Calculations on the reaction O-H* + Si3H8 → O-SiH(SiH3)2* + H2 on amorphous Si2N2O (1.7 NH2/nm², 3.4 OH/nm², 3.4 NH/nm²) (supercell area of 1.18 nm²) with ωB97M-V//r²SCAN+rVV10 (remark: r2SCAN+rVV10 missed its lab check on barriers; its edge-sharing tetrahedra may be unusually reactive; one patch of a glass that a learned potential made; the slab has a lower form) yield an activation energy from the adsorbed state of 1.61 eV and a ΔETS (vs. separated reactants) of 0.92 eV.

With DFT (r2SCAN), we obtain for vacancy-mediated migration of Ni in MoSi2 in No. 139 (on the Si sublattice, in a pair with one Si vacancy) (remark: this method missed its lab check; may not be converged with the cell's size) an activation energy of diffusion at a fixed vacancy concentration of 0.87 eV.

Calculations on the reaction dmap* + CH3OH* → Hdmap* + CH3O* on Ni(111) (Hdmap: 1-dimethylamino-2-propanol, dmap: 1-dimethylamino-2-propoxide) with r²SCAN+rVV10//rev-vdW-DF2 (remark: the same calculation in rev-vdW-DF2 missed its lab check) yield an activation energy Ea (reference: reactants adsorbed separately) of 0.57 eV.

With HSE06 ΔSCF on r²SCAN+rVV10 geometries, we obtain for a surface Si atom (bonded to 3 O, and to O of the adsorbate; 1.5 Å below the adsorbate-free surface's top heavy atom) beside reacted Si(OEt)4 (split into C6H15O3Si (on O) and C2H5O (on Si)) on dried a-SiO2 slab with a free OH coverage of 1.4 nm⁻² and strained Si exposed at the surface (adsorption density 0.69 nm⁻²) (remark: its lab check passed, but had no case like this; one small patch, and a learned potential made the glass; the surface is metastable, as it has a lower form; other products may be lower) a binding energy Eb of the silicon 2p3/2 level with respect to the vacuum level of the surface without adsorbates (calibrated to one measured line) of 109.10 eV and a ΔBE(Si 2p3/2) vs. the substrate peak of 0.24 eV.